According to bond-order (force field), sphalerite ZnTe (biaxially strained by -2% in the (110) plane) has a ΔE vs. the undeformed cell of 6.283 meV/atom and an average in-plane stress (σ_xx + σ_yy)/2 (tensile > 0) of -1.812 GPa.
According to DFT-PBE, vacancy-ordered double perovskite Cs2HfI6 (+3% equibiaxial strain in (110), other strain components zero) has a ΔE vs. the undeformed cell of 3.861 meV/atom and an average in-plane stress (σ_xx + σ_yy)/2 (tensile > 0) of 0.386 GPa.
At the rigid-ion Morse (force field) level, Sr2ZrTiO6 [P4/mcc] (+1% biaxial strain in the (001) plane) shows a ΔE vs. the undeformed cell of 2.397 meV/atom and an average in-plane stress (σ_xx + σ_yy)/2 (tensile > 0) of 2.898 GPa.
According to PET-OMat-S (machine-learned potential), Si2N2O [Cmc2_1] (+2% uniaxial strain parallel to [001]) has a ΔE vs. the undeformed cell of 4.844 meV/atom and a uniaxial normal stress (compression negative) of 6.312 GPa.